Calculated properties

compound; space group; case; functional; remark; result
cubic LiMg₂Ga; Fm-3m; neutral N interstitial, 32-site supercell; PBE; -; density of states within about 0.4 eV of the Fermi level 0.208 states/eV per atom
HfTiSe4; P-3m1; Cl substituting for Se (next to 3 Hf), 25% Cl; r2SCAN+D3(BJ); -; density of states within about 0.4 eV of the Fermi level 0.432 states/eV per atom
tetragonal PtCuAl₄; I422; In atom occupying an Al lattice site, 25% In-doped; PBEsol; -; density of states within about 0.4 eV of the Fermi level 0.379 states/eV per atom
orthorhombic Hf₄CN₃; Cmmm; -; LDA; -; density of states within about 0.4 eV of the Fermi level 0.254 states/eV per atom
monoclinic SnSi₄CGe₄; Cm; neutral Si vacancy defect (site 3 of 4), 30-site supercell; BLYP; -; density of states within about 0.4 eV of the Fermi level 0.134 states/eV per atom
Ti7Nb3Si6; P-62m; Sc substituting for Ti (15-fold site), 1 in 14; PBEsol; -; density of states within about 0.4 eV of the Fermi level 0.790 states/eV per atom
rhombohedral HfTaC₂; R-3m; -; PBEsol; -; density of states within about 0.4 eV of the Fermi level 0.267 states/eV per atom
tetragonal SrCu₂Sb₂; P4/nmm; -; PBE+D3; -; density of states within about 0.4 eV of the Fermi level 0.281 states/eV per atom
hexagonal molybdenum diboride; P6₃/mmc; -; PBE; -; density of states within about 0.4 eV of the Fermi level 0.276 states/eV per atom
trigonal InGa₂SbAs₂; P3m1; -; LDA; doubtful; density of states within about 0.4 eV of the Fermi level 0.047 states/eV per atom
orthorhombic Li₂Ga; Cmcm; neutral Li vacancy defect (14-fold site), 36-site supercell; PBEsol; -; density of states within about 0.4 eV of the Fermi level 0.264 states/eV per atom
hexagonal MgCu₂Sn; P6₃/mmc; Pb atom occupying a Sn lattice site, 1 in every 6 substituted; PBEsol; -; density of states within about 0.4 eV of the Fermi level 0.277 states/eV per atom
TiC; P63/mmc; neutral Ti vacancy, 32-atom cell; r2SCAN+rVV10; -; density of states within about 0.4 eV of the Fermi level 0.230 states/eV per atom
orthorhombic CrMnSb₂; Pnnm; -; LDA (VWN); -; "density of states within about 0.4 eV of the Fermi level 0.722 states/eV per atom; largest spin moment on one atom 2.770 μB"
monoclinic ordered Hf₀.₄Zr₀.₆N; C2/m; C atom occupying a N lattice site (site 1 of 3), 20% C-doped; PBEsol; -; density of states within about 0.4 eV of the Fermi level 0.284 states/eV per atom
Ti4Si3Ge; Cmmm; -; PBE; -; density of states within about 0.4 eV of the Fermi level 0.645 states/eV per atom